First-principles data

Within r2SCAN, Pd7Ga3 in C2/m, monoclinic (-2% (001) biaxial strain) is found to have a DOS near EF (about ±0.2 eV) of 0.262 states/eV per atom, an energy difference ΔE with respect to the unstrained lattice of 8.846 meV/atom and an average in-plane stress (tensile positive) of -4.893 GPa. A free-standing 2D crystal of WS2 was studied in PBE, where its conduction band minimum below the vacuum level equals 3.91 eV.